DFT results

| crystal | symmetry | case | method | remark | result |
|---|---|---|---|---|---|
| Na2HgO2 | I4/mmm, No. 139 | neutral antisite Na on the Hg sublattice (NaHg), relative to the pure elements, supercell of 25 atoms | PBEsol | doubtful: it includes the strain energy of another functional's geometry | defect formation enthalpy ΔHf 1.0 eV |
| CsNbWO6 | Imma, No. 74 | neutral vacant W site (VW), 36-atom host supercell | vdW-DF-cx | - | net magnetic moment of the simulation cell (spin only) 6 μB; maximum local spin moment 0.734 μB |